Computed values

We ran r2SCAN on an O atom (bonded to 1 In, 1 Ga and 2 Zn; 3.48 Å from the defect) at interstitial H (charge +1; as a hydroxyl; nearest metals Zn at 2.3 Å, In at 2.5 Å, Zn at 2.8 Å, In at 2.9 Å and Zn at 3.1 Å) in a-InGaZnO4 obtained at a quenching rate of 270 K ps⁻¹ (remark: not checked against measurements; a learned potential made the glass; without the cell's charged background, about 0.2 eV higher per unit of positive charge; with the core hole its sign may differ) and found that its initial-state O 1s binding-energy shift (relative to its element's mean in the defect-free film) is 0.65 eV and its initial-state O 1s binding-energy shift (relative to the same atom without the defect) is 0.49 eV.
When the band of the antisymmetric C-H stretch of CH3 bonded to Si (4 modes per cell) at the reacting site after the step O-H* + SiMe3Cl → O-SiMe2Cl* + CH4 on amorphous SiO2 with 4.1 OH per nm² (1.5 nm² cell) is calculated with PBEsol (remark: one small patch, and a learned potential made the glass; the product may have lower forms), the mean length of the stretching bonds is 1.103 Å.